DFT results

## BiCu₂AlSe₄ (I4̄2m)
r²SCAN+rVV10 shifted to the HSE06 gap results
ordinary index no at 589 nm (E ⊥ c): 3.72
index of refraction along c at a wavelength of 589 nm: 3.23

## Ba₂ZrSe₄ (P2₁/m)
r²SCAN + SOC results
valence-band spin splitting Δv: 0.00 meV
spin-splitting parameter α of the valence band: 0.00 eV Å
CB spin splitting: 0.00 meV
coefficient α of the linear-in-k spin splitting in the conduction band: 0.00 eV Å

## Pd6Cu5P (Immm)
r2SCAN meta-GGA results
g(EF): 0.28 per eV per atom

## Mg₃Ag₈ (C2/m)
r2SCAN meta-GGA results
spectral position of the reflectivity minimum: 430 nm
R at the reflectance dip: 55 %

## MgRhIrIn (F4̄3m), 193Ir Mössbauer parameters
r2SCAN meta-GGA results
isomeric shift of iridium referred to Ir metal: -1.03 mm/s
Ir quadrupole splitting: 0.00 mm/s

## LiAgUTe₃ (Cmcm)
r²SCAN+rVV10 results
valence band DOS mass: 4.7 m₀
hole effective density of states (Nv) at 300 K: 2.6e+20 cm^-3
energy separation to the next valence band of the same spin: 0.00 eV

## CsPb(CO₃)F (cesium lead carbonate fluoride) (P6̄m2)
r2SCAN meta-GGA results
zz component of the Cs electric-field-gradient tensor in its principal axis system: -7.90 ×10²¹ V/m²
Cs quadrupolar asymmetry parameter ηQ: 0.00
unsigned quadrupole coupling constant (QCC) of Cs: 0.655 MHz
highest pure quadrupole resonance frequency of cesium: 0.140 MHz
zz component of the Pb electric-field-gradient tensor in its principal axis system: 5.31 ×10²¹ V/m²
Pb quadrupolar asymmetry parameter ηQ: 0.00

## Ca₂AgCuF₈ (P1̄)
r²SCAN shifted to the HSE06 gap results
refractive index at 589 nm for light polarized at 48° to b: 1.49
589 nm refractive index along an indicatrix axis inclined at 45° to a: 1.62
refractive index at 589 nm for light polarized at 42° to b: 1.66